Simulation summary

When trigonal ordered NbSe1.75S0.25 (P3m1) is calculated with MACE-MPA-0 (machine-learned potential) (remark: doubtful: it includes the strain energy of another functional's geometry), the alloy formation enthalpy from the P-3m1 parent compounds NbSe2 and NbS2 is -5.507 meV atom⁻¹.